DFT results

PBEsol predicts that Mg2FeH6 (Fm-3m) has a Hill-averaged shear modulus GH of 65.17 GPa, a VRH Young's modulus of 155.6 GPa, a stiffness matrix element C11 of 173.6 GPa, a stiffness matrix element C12 of 40.09 GPa and a stiffness matrix element C44 of 64.12 GPa.
PBEsol predicts that Ag2InGaO4 (Pnnm) has a Hill-averaged shear modulus GH of 39.43 GPa, a VRH Young's modulus of 108.0 GPa, a Hill-averaged Poisson ratio of 0.369, a polycrystalline longitudinal sound velocity of 5.109 km s⁻¹ and an isotropic aggregate VS of 2.325 km s⁻¹.
PET-OMAD-S (machine-learned potential) predicts that ordered Sn0.5Ge0.5S2 (I-4) has a Hill-averaged shear modulus GH of 9.86 GPa, a VRH Young's modulus of 24.49 GPa, a stiffness matrix element C11 of 29.59 GPa, a stiffness matrix element C12 of -0.16 GPa, a stiffness matrix element C13 of 18.09 GPa and a stiffness matrix element C33 of 31.61 GPa.
PET-OMat-S (machine-learned potential) gives KYSSe (R3m) a Hill-averaged shear modulus GH of 25.41 GPa, a VRH Young's modulus of 62.77 GPa, a stiffness matrix element C11 of 81.55 GPa, a stiffness matrix element C12 of 22.26 GPa, a stiffness matrix element C13 of 21.08 GPa and a stiffness matrix element C33 of 65.74 GPa.
r²SCAN gives AuAgTe4 (P2/c) a Hill-averaged shear modulus GH of 18.21 GPa, a VRH Young's modulus of 45.73 GPa, a Hill-averaged Poisson ratio of 0.255, a polycrystalline longitudinal sound velocity of 2.687 km s⁻¹, an isotropic aggregate VS of 1.540 km s⁻¹ and a Debye temperature from elastic constants of 165.1 K.
SevenNet-0+D3(BJ) (machine-learned potential) gives Cs6AgAuO2 (P-6m2) a Hill-averaged shear modulus GH of 4.69 GPa, a VRH Young's modulus of 12.64 GPa, a maximum zone-centre vibrational frequency of the computational cell of 295.9 cm^-1, a ΔE_mix vs. P63/mmc Cs3AuO and P63/mmc Cs3AgO of 0.744 meV per atom and a Hill-averaged Poisson ratio of 0.347.
PET-OMat-S (machine-learned potential) predicts that BeCu2PbTe4 (I-4) has a Hill-averaged shear modulus GH of 17.00 GPa, a VRH Young's modulus of 45.50 GPa, a stiffness matrix element C11 of 61.43 GPa, a stiffness matrix element C12 of 40.18 GPa, a stiffness matrix element C13 of 38.92 GPa and a stiffness matrix element C33 of 62.69 GPa.
PET-OMat-S (machine-learned potential) gives SrIr2In2 (I4/mmm) a Hill-averaged shear modulus GH of 24.44 GPa, a VRH Young's modulus of 67.57 GPa, a stiffness matrix element C11 of 135.1 GPa, a stiffness matrix element C12 of 53.22 GPa, a stiffness matrix element C13 of 88.18 GPa and a stiffness matrix element C33 of 152.5 GPa.
PET-OMat-S (machine-learned potential) predicts that Ti3N (P6322) has a Hill-averaged shear modulus GH of 73.81 GPa, a VRH Young's modulus of 190.8 GPa, a stiffness matrix element C11 of 238.1 GPa, a stiffness matrix element C12 of 120.6 GPa, a stiffness matrix element C13 of 93.48 GPa and a stiffness matrix element C33 of 287.5 GPa.
PET-OMat-S (machine-learned potential) gives ZrNiZnAl (P-3m1) a Hill-averaged shear modulus GH of 59.07 GPa, a VRH Young's modulus of 151.7 GPa, a stiffness matrix element C11 of 202.5 GPa, a stiffness matrix element C12 of 84.00 GPa, a stiffness matrix element C13 of 73.96 GPa and a stiffness matrix element C33 of 186.1 GPa.
PET-MAD-S 1.6 (machine-learned potential) predicts that KAlS2 (C2) has a Hill-averaged shear modulus GH of 7.92 GPa, a VRH Young's modulus of 20.70 GPa, a Hill-averaged Poisson ratio of 0.307, a polycrystalline longitudinal sound velocity of 3.992 km s⁻¹, an isotropic aggregate VS of 2.108 km s⁻¹ and a Debye temperature from elastic constants of 225.0 K.
PET-OMat-S (machine-learned potential) predicts that LaAuTe (P4/nmm) has a Hill-averaged shear modulus GH of 7.40 GPa, a VRH Young's modulus of 21.24 GPa, a stiffness matrix element C11 of 66.33 GPa, a stiffness matrix element C12 of 54.62 GPa, a stiffness matrix element C13 of 44.97 GPa and a stiffness matrix element C33 of 73.34 GPa.
SevenNet-0 (machine-learned potential) predicts that Ba2Ca2As2O (I4/mmm) has a Hill-averaged shear modulus GH of 21.24 GPa, a VRH Young's modulus of 54.19 GPa, a stiffness matrix element C11 of 76.22 GPa, a stiffness matrix element C12 of 36.10 GPa, a stiffness matrix element C13 of 22.56 GPa and a stiffness matrix element C33 of 55.92 GPa.
PET-OMat-S+D3(BJ) (machine-learned potential) predicts that ordered In0.5Ga0.25Al0.25Sb (I-4) has a Hill-averaged shear modulus GH of 22.42 GPa, a VRH Young's modulus of 57.88 GPa, a stiffness matrix element C11 of 65.26 GPa, a stiffness matrix element C12 of 36.42 GPa, a stiffness matrix element C13 of 36.50 GPa and a stiffness matrix element C33 of 65.68 GPa.
MACE-MPA-0 (machine-learned potential) predicts that Mo2Ru4AgAl (R-3m) has a Hill-averaged shear modulus GH of 66.20 GPa, a VRH Young's modulus of 183.1 GPa, a stiffness matrix element C11 of 394.1 GPa, a stiffness matrix element C12 of 224.8 GPa, a stiffness matrix element C13 of 183.5 GPa and a stiffness matrix element C33 of 379.1 GPa.
PET-OMAD-S (machine-learned potential) predicts that YHf2Rh3 (P4/mmm) has a Hill-averaged shear modulus GH of 37.17 GPa, a VRH Young's modulus of 102.3 GPa, a stiffness matrix element C11 of 174.9 GPa, a stiffness matrix element C12 of 135.2 GPa, a stiffness matrix element C13 of 109.5 GPa and a stiffness matrix element C33 of 188.0 GPa.
SevenNet-0 (machine-learned potential) predicts that TaV2C2 (R-3m) has a Hill-averaged shear modulus GH of 85.24 GPa, a VRH Young's modulus of 227.6 GPa, a stiffness matrix element C11 of 346.9 GPa, a stiffness matrix element C12 of 152.5 GPa, a stiffness matrix element C13 of 178.5 GPa and a stiffness matrix element C33 of 362.1 GPa.
PBEsol gives Sc5Y3N8 (P4mm) a Hill-averaged shear modulus GH of 137.4 GPa, a VRH Young's modulus of 330.0 GPa, a stiffness matrix element C11 of 375.1 GPa, a stiffness matrix element C12 of 94.61 GPa, a stiffness matrix element C13 of 97.71 GPa and a stiffness matrix element C33 of 327.5 GPa.
PET-OMat-S (machine-learned potential) gives Ca6Mg2Cu3Ag (I4mm) a Hill-averaged shear modulus GH of 14.91 GPa, a VRH Young's modulus of 38.47 GPa, a maximum zone-centre vibrational frequency of the computational cell of 198.2 cm^-1, a ΔE_mix vs. P4/mmm Ca3MgAg2 and P4/mmm Ca3MgCu2 of 3.896 meV per atom, a Hill-averaged Poisson ratio of 0.290 and a polycrystalline longitudinal sound velocity of 4.006 km s⁻¹.
PET-OMat-S (machine-learned potential) gives BAlIn2N3P (Amm2) a Hill-averaged shear modulus GH of 71.89 GPa, a VRH Young's modulus of 182.8 GPa, a maximum zone-centre vibrational frequency of the computational cell of 734.2 cm^-1, a ΔE_mix vs. Amm2 BAl3N3P and Amm2 BIn3N3P of 56.12 meV per atom, a Hill-averaged Poisson ratio of 0.271 and a hardness (Vickers, empirical estimate) of 10.86 GPa.
SevenNet-l3i5+D3(BJ) (machine-learned potential) gives Rb2In2As2O (C2/m) a Hill-averaged shear modulus GH of 12.00 GPa, a VRH Young's modulus of 30.59 GPa, a Hill-averaged Poisson ratio of 0.275, a polycrystalline longitudinal sound velocity of 2.798 km s⁻¹, an isotropic aggregate VS of 1.558 km s⁻¹ and a Debye temperature from elastic constants of 171.8 K.
LDA gives ordered Zn0.25Cd0.75S0.25Te0.75 (P3m1) a Hill-averaged shear modulus GH of 13.08 GPa, a VRH Young's modulus of 35.99 GPa, a stiffness matrix element C11 of 60.63 GPa, a stiffness matrix element C12 of 42.17 GPa, a stiffness matrix element C13 of 35.24 GPa and a stiffness matrix element C33 of 91.70 GPa.
LDA predicts that CdMg2S3 (I-4m2) has a Hill-averaged shear modulus GH of 18.53 GPa, a VRH Young's modulus of 50.69 GPa, a stiffness matrix element C11 of 96.14 GPa, a stiffness matrix element C12 of 40.45 GPa and a stiffness matrix element C13 of 57.02 GPa.
PET-OMat-S (machine-learned potential) predicts that GaAlS3 (Cc) has a Hill-averaged shear modulus GH of 23.53 GPa, a VRH Young's modulus of 56.13 GPa, a Hill-averaged Poisson ratio of 0.193, a polycrystalline longitudinal sound velocity of 4.687 km s⁻¹, an isotropic aggregate VS of 2.892 km s⁻¹ and a Debye temperature from elastic constants of 335.1 K.
SevenNet-0 (machine-learned potential) gives CdBe5S4Te2 (P3m1) a Hill-averaged shear modulus GH of 17.10 GPa, a VRH Young's modulus of 46.95 GPa, a stiffness matrix element C11 of 86.18 GPa, a stiffness matrix element C12 of 42.85 GPa, a stiffness matrix element C13 of 43.80 GPa and a stiffness matrix element C33 of 129.6 GPa.
PET-OMat-S (machine-learned potential) predicts that ZrPdGa (P-6m2) has a Hill-averaged shear modulus GH of 42.62 GPa, a VRH Young's modulus of 114.0 GPa, a stiffness matrix element C11 of 223.5 GPa, a stiffness matrix element C12 of 108.7 GPa, a stiffness matrix element C13 of 93.28 GPa and a stiffness matrix element C33 of 108.3 GPa.
PET-OMat-S (machine-learned potential) gives Mn3Co (Pm-3m) a Hill-averaged shear modulus GH of 105.0 GPa, a VRH Young's modulus of 253.2 GPa, a stiffness matrix element C11 of 215.9 GPa, a stiffness matrix element C12 of 107.4 GPa, a stiffness matrix element C44 of 163.0 GPa and a Hill-averaged Poisson ratio of 0.206.
AM05 gives Sr6Pb2SO (Fm-3m) a Hill-averaged shear modulus GH of 26.85 GPa, a VRH Young's modulus of 64.64 GPa, a maximum zone-centre vibrational frequency of the computational cell of 289.8 cm^-1, a Hill-averaged Poisson ratio of 0.204, a polycrystalline longitudinal sound velocity of 3.701 km s⁻¹ and an isotropic aggregate VS of 2.257 km s⁻¹.
PET-OMAD-S (machine-learned potential) gives MoWSi2C4 (P3m1) a Hill-averaged shear modulus GH of 86.44 GPa, a VRH Young's modulus of 230.1 GPa, a stiffness matrix element C11 of 341.9 GPa, a stiffness matrix element C12 of 150.9 GPa, a stiffness matrix element C13 of 151.5 GPa and a stiffness matrix element C33 of 469.8 GPa.
PET-OMat-S (machine-learned potential) predicts that V4GaSiN2 (P-6m2) has a Hill-averaged shear modulus GH of 106.3 GPa, a VRH Young's modulus of 266.7 GPa, a stiffness matrix element C11 of 290.0 GPa, a stiffness matrix element C12 of 95.40 GPa, a stiffness matrix element C13 of 137.6 GPa and a stiffness matrix element C33 of 316.1 GPa.
MACE-MPA-0 (machine-learned potential) predicts that Nb3Ru2Mo4 (P-3m1) has a Hill-averaged shear modulus GH of 76.48 GPa, a VRH Young's modulus of 209.9 GPa, a stiffness matrix element C11 of 375.6 GPa, a stiffness matrix element C12 of 214.8 GPa, a stiffness matrix element C13 of 234.0 GPa and a stiffness matrix element C33 of 354.3 GPa.
PET-OMAD-S (machine-learned potential) gives TiTe2 (Fd-3m) a Hill-averaged shear modulus GH of 18.73 GPa, a VRH Young's modulus of 49.03 GPa, a stiffness matrix element C11 of 65.01 GPa, a stiffness matrix element C12 of 31.62 GPa, a stiffness matrix element C44 of 20.23 GPa and a Hill-averaged Poisson ratio of 0.309.